Calculated properties

AgC2S2O6F6 (P-1, #2), freestanding sheet, 1 layer
functional: r2SCAN+rVV10
energy of cleavage: 0.15 J/m²

Sb2S2Te (R-3m, #166), freestanding sheet, 2 layers
functional: PET-OMat-S+D3(BJ) (machine-learned potential)
energy of cleavage: 0.32 J/m²

ScInTe3 (Cmc21, #36), freestanding sheet, 2 layers
functional: r2SCAN+rVV10
energy of cleavage: 0.27 J/m²

TiSn4S8Se2 (C2/m, #12), freestanding sheet, 1 layer
functional: PET-OMAD-S+D3(BJ) (machine-learned potential)
energy of cleavage: 0.54 J/m²

2H-MoSSe (P63mc, #186), freestanding sheet, 2 layers
functional: PET-OMat-S+D3(BJ) (machine-learned potential)
energy of cleavage: 0.57 J/m²

TaSn3S8 (C2/m, #12), freestanding sheet, 2 layers
functional: rVV10
energy of cleavage: 0.37 J/m²

BiSbSe2Te (P21/m, #11), freestanding sheet, 2 layers
functional: HSE06+D3
energy of cleavage: 0.24 J/m²

GaSeF (Pnnm, #58), freestanding sheet, 1 layer
functional: HSE06+D3
energy of cleavage: 0.28 J/m²